[r²SCAN+rVV10] polar orthorhombic (Pca21) HfO2 with Ce on 6.25% of the cation sites, (001) film at 0% biaxial strain, one quasi-random Hf30Ce2O64 cell, uniform polarization reversal with the polar and spacer layers swapping roles: average anion displacement relative to the cations = 0.558 angstrom, effective charge of an anion over its travel = -1.94 e
[r²SCAN+rVV10] unpassivated surface of amorphous InGaZnO4, etch step *ZnBr + HBr(g) → *ZnBr-Br + H (on 1 O) (HBr splitting its H-Br bond; once the site has reacted with 1 HBr), at a site with one Zn that starts bonded to O at 1.95, O at 2.03, O at 2.04 and Br at 2.41 Å, 1.16 nm² cell (remark: not checked against measurements; a barrierless path may exist; one patch of a glass that a learned potential made): activation barrier relative to the adsorbed reactants = 0.04 eV, barrier height relative to the separated reactants = -0.30 eV, reverse barrier = 0.60 eV, overall energy barrier (largest rise from any state to a later one) = 0.04 eV
[r²SCAN + T-matrix and Boltzmann transport] bixbyite indium sesquioxide, iron at the indium position (Fe(In)), S6-symmetric In site, charge +2, 3 unpaired electrons, no free-carrier scattering, 1e20 defects/cm³ (remark: this method missed its lab check on dopants that give free carriers; the defect's scattering is probably a little low; leaves out scattering by the defect's spin or reorientation; the change in the bonds probably reaches beyond the atoms calculated): κph at T = 200 K = 19.5 W/m·K, κph at T = 400 K = 8.92 W/m·K, κph at T = 600 K = 6.03 W/m·K
[r²SCAN+rVV10] 180° domain wall on (100) in tetragonal BaTiO3 containing an O vacancy, with a and b clamped to SrTiO3, charge +2, defect at (0, 0.5, 0.5) of the non-polar parent's cell, one defect per 65 Å² of wall, wall moving held flat (remark: not checked against measurements): pristine-wall migration barrier for the same area of wall = 0.296 eV
[r²SCAN] rock salt Zn0.67Mg0.33O with uncompensated vacancies on 6.25% of the O sites, stress-free, one quasi-random Zn32Mg16O45 cell (remark: not checked against measurements): a-axis lattice parameter = 4.236 angstrom
[ωB97M-V//PBE0-D3(BJ)] gaseous PbCl2: ground-state spin multiplicity (2S+1) = 1
[ωB97M-V//ωB97X-D3(BJ)] gaseous Mo(C4H6)(CO)4, name: (butadiene)tetracarbonylmolybdenum: C 2p AO contribution to the excess-electron MO (rearranged anion) = 72 %, Mo 4d AO contribution to the excess-electron MO (rearranged anion) = 15 %, O 2p AO contribution to the excess-electron MO (rearranged anion) = 5 %, fraction of the rearranged anion's excess-electron orbital lying outside the occupied free-atom shells = 4 %, root-mean-square radius of the orbital occupied by the excess electron in the rearranged anion = 2.4 angstrom
[r²SCAN] oxygen vacancy in amorphous In–Ga–O (In:Ga = 1:1), Fermi level at the conduction band minimum, against ½O2 (remark: a learned potential made the glass; not checked against measurements; some of its traps are shallow in r2SCAN, and may ionise in a larger cell): std. dev. of formation energy over sites, q = 0 = 0.45 eV
[r²SCAN-D4//ωB97X-D3(BJ)] gaseous ScI, name: scandium monoiodide (remark: the singlet is spin-contaminated, so the true gap may differ much; a ground state's spin is unsure): ΔE_elec(singlet − triplet) = 0.11 eV
[r²SCAN+rVV10] free-standing fluorite-type CeO2 (Fm-3m) nanosheet with (110) faces and 7 cation layers, bare (remark: not checked against measurements): cation layer 1 effective coordination number (layers numbered from the surface, mean of top and bottom) = 5.9, cation layer 2 effective coordination number (layers numbered from the surface, mean of top and bottom) = 7.9, cation layer 3 effective coordination number (layers numbered from the surface, mean of top and bottom) = 8.0, cation layer 4 effective coordination number (layers numbered from the surface, mean of top and bottom) = 8.0
[HSE06] adatom of H on free-standing monolayer WS2 (2H) under 4% biaxial tension: stable charge state at midgap Fermi level = 1 e, most positive thermodynamically stable charge = 1 e, q_min (stable charge states) = 0.00 e
[rev-vdW-DF2] NH3* on N(CH3)2-precovered Mo(110), 4.5 N(CH3)2 nm⁻², 1.12 nm² cell (remark: the layer rearranges into a higher form than its reference, and a lower one may exist): q_ads (Bader) = 0.03 e, Δφ on adsorption = -0.26 eV, harmonic ν_max of the adsorbate = 3419 cm^-1
[harmonic transition-state theory on rev-vdW-DF2] the reaction SiBrCl* → SiBr* + Cl* on Si-terminated C54-TiSi2(111) (remark: this method missed its lab check on barriers; the saddle has no imaginary mode on a rigid slab; the surface itself rearranges): log10 of the forward rate coefficient in s⁻¹ at 200 °C = 7.2, log10 of the forward rate coefficient in s⁻¹ at 300 °C = 8.1, log10 of the forward rate coefficient in s⁻¹ at 400 °C = 8.7, lg(k_rev/s⁻¹) at 300 °C, site-normalised, unit coverages = 9.0
[scalar-relativistic r²SCAN] an isolated pair of neutral Ar and Sc atoms, lowest electronic state found, spin-unrestricted: ⟨S²⟩ at 1.8 Å = 0.82, ⟨S²⟩ at 2 Å = 0.90, ⟨S²⟩ at 2.2 Å = 0.97, ⟨S²⟩ at 2.4 Å = 1.24, ⟨S²⟩ at 2.6 Å = 1.25, ⟨S²⟩ at 2.8 Å = 1.26
[ωB97M-V//PBE0-D3(BJ)] gas-phase reaction MnCp(CO)2(PEt3) → MnCp(CO)(PEt3) + CO (remark: this method missed its lab check; the functionals disagree widely): bond dissociation enthalpy (BDE) at 298 K = 175.2 kJ/mol, G(products) − G(reactants) at 298 K and 1 bar = 116 kJ/mol, G(products) − G(reactants) at 500 K and 1 bar = 77 kJ/mol, G(products) − G(reactants) at 700 K and 1 bar = 38 kJ/mol
[BEEF-vdW on rescaled rev-vdW-DF2 geometries] Cu in place of one Al atom 4.1 Å below the Al/Co-terminated CoAl(110) surface (remark: the same calculation in rev-vdW-DF2 missed its lab check on pure metals): reaction energy ΔE for host + Cu(s) → Cu-substituted host + Al(s) = 1.81 eV
[transition-state theory on optB88-vdW//r²SCAN+rVV10] clean (111) facet of Cu, reaction [C5H4N]* + HfCp(NMe2)3 → NMe2* + [C5H4N]Hf(C5H5)(NMe2)2* (HfCp(NMe2)3 = (cyclopentadienyl)tris(dimethylamido)hafnium) at a full inhibitor layer of pyridine (bound by pyridine → C5H4N* + ½ H2; 4.7 per nm²), 1.48 nm² cell, gas at 10 Pa (remark: not checked against measurements; from a constrained structure, not a true saddle; with estimated vibrations): log10 k_fwd (k_fwd in s⁻¹, adsorbed reactant) at 250 °C = -38.3
[r²SCAN+rVV10] O vacancy near the interface of amorphous SiO2 on single-layer MoS2, 1.8 Å into the amorphous SiO2 from interface 1, at a site bonded to 2 Si (remark: one site in one model; includes a wider rearrangement of the stack; not converged with the cell's size; the same calculation in HSE06 missed its lab check): energy separation from the monolayer MoS2 VBM up to the (+2/0) transition level = 0.24 eV
[ωB97M-V//r²SCAN+rVV10] H-covered GaN(0001)-2×2 with N adatoms, reaction Al(CH3)3(g) + H* → Al(CH3)2* + CH4(g) (exchange with a surface group; the molecule's C atom bonds to the surface group's H atom, and the rest of the molecule stays on the surface) at a surface N adatom, 1.05 nm² cell (remark: not checked against measurements): E_ads before reaction (negative = bound) = -1.12 eV, reaction energy from separated reactants to separated products = -1.29 eV, reaction energy to the adsorbed product state, referenced to the separated reactants, before desorption = -1.59 eV, energy required to desorb the gaseous product = 0.30 eV
[r²SCAN + transition-state theory with r²SCAN vibrations] single Li adatom on L12-Al3Li(111) with mixed Al/Li termination, top atoms shifted to the lowest form found in the cut's own cell (remark: this method missed its lab check on pure metals' adatoms; this form of the face wouldn't be stable in equilibrium): log10 of the in-plane defect diffusivity perpendicular to [10-1] in cm²/s at 300 °C = -4.5
[HSE06] α-quartz silicon dioxide, magnesium at the silicon position next to an oxygen vacancy defect (Mg(Si)–Vac(O)), charge -1, spin 1/2, about C1 symmetry, nucleus: O with 1 Si at 1.56 Å and 1 Mg at 1.85 Å, 3.99 Å from the atom with the most spin: PAW-sphere p spin population of the atom = 0.006 electrons
[scalar-relativistic r²SCAN] two-atom system of uncharged Sc and Pb in free space, lowest electronic state found, the interaction energy over the bare nuclei's repulsion (remark: not checked against measurements): screening function of the repulsive pair potential at 0.7 Å = 0.0215, screening function of the repulsive pair potential at 0.8 Å = 0.0149, screening function of the repulsive pair potential at 0.9 Å = 0.0106
[r²SCAN+rVV10] H-passivated Si(001) (2×1) in which the first atom's dimer partner is one Sn atom, reaction H* + H* → H2(g) (recombinative desorption) at neighbouring atoms of two dimers in one row (Si-H and Si-H), 2.36 nm² cell (remark: this method missed its lab check on barriers): activation energy = 2.35 eV, backward barrier from the adsorbed products = 0.07 eV, Ea,overall incl. desorption (largest energy increase from any state to a later one) = 2.35 eV
[ωB97M-V/SMD//B3LYP-D4 with no outer waters] aqueous [HfCl2(OH)2(H2O)2] complex, distorted octahedral, singlet: HOMO eigenvalue = -10.524 eV, LUMO eigenvalue (state may have diffuse character) = 0.527 eV, solvation energy from a continuum solvent model = -137.3 kJ/mol, electric dipole moment = 11.31 D
[B2GP-PLYP-D3(BJ)//ωB97X-D3(BJ)] gas-phase dissociative ionization e⁻ + ZnEt(OEt) → ZnEt⁺ + OEt + 2 e⁻ (remark: not checked against measurements; a structure keeps a stray imaginary mode): thermochemical threshold Eth(0 K) = 10.61 eV
[r²SCAN+rVV10] Ge(100)-(2×1), with one H on each dimer atom, reaction Ge-H* + MoO2Cl2 → Ge-Cl* + MoHO2Cl (ligand's swap with surface hydrogen), 1.28 nm² cell (remark: not checked against measurements): activation barrier relative to the adsorbed state = 0.89 eV, transition state energy with respect to the isolated reactants = 0.41 eV, backward barrier from the adsorbed products = 0.23 eV, Ea,overall incl. desorption (largest energy increase from any state to a later one) = 1.17 eV
[r²SCAN ΔSCF on HSE06 geometries] model 2 of the amorphous SiO2/amorphous InGaZnO4 heterostructure, Si atom (bonded to 4 O at 1.59 to 1.63 Å; 6.2 Å into the amorphous SiO2 from the interface) in a stack (remark: atoms' shifts narrowly missed their lab check; one small model of the interface; the frozen core made Si's shifts 12% too large in test molecules): Si 2p CLS vs. mean BE inside a-SiO2 = -0.28 eV
[r²SCAN-D4//ωB97X-D3(BJ)] gaseous aniline (remark: this method's mean absolute error is over its lab check's limit): IE_v = 7.77 eV
[ωB97M-V//ωB97X-D3(BJ)] gas-phase dissociation HfCp2H⁺ → HfCpH + Cp⁺ (remark: not checked against measurements; a ground state's spin is unsure; spin-contaminated; a structure keeps a stray imaginary mode): D(0 K) = 7.53 eV
[r²SCAN] rutile stannic oxide, indium at the tin position next to niobium at the tin position (In(Sn)–Nb(Sn)), charge 0, atom: Nb with 6 O at 1.91 to 2.05 Å, part of the defect: ground-state Bader charge of Nb = 2.87 e
[rev-vdW-DF2] Sc5Si3 (P63/mcm) (remark: not checked against measurements): Gibbs free energy of formation at 200 °C (harmonic approximation) = -0.781 eV atom⁻¹, Gibbs free energy of formation at 300 °C (harmonic approximation) = -0.780 eV atom⁻¹, Gibbs free energy of formation at 400 °C (harmonic approximation) = -0.778 eV atom⁻¹
[harmonic transition-state theory on rev-vdW-DF2] reaction Mo((CH3)3CN)(NH2)* → Mo((CH3)3CN)* + NH2* on Mo/N-terminated β-Mo2N(001) (remark: this method missed its lab check on barriers; the program warned about an electronic state): log10 of the forward rate coefficient in s⁻¹ at 200 °C = -1.0, log10 of the forward rate coefficient in s⁻¹ at 300 °C = 1.5, log10 of the forward rate coefficient in s⁻¹ at 400 °C = 3.3, lg(k_rev/s⁻¹) at 300 °C, site-normalised, unit coverages = 11.3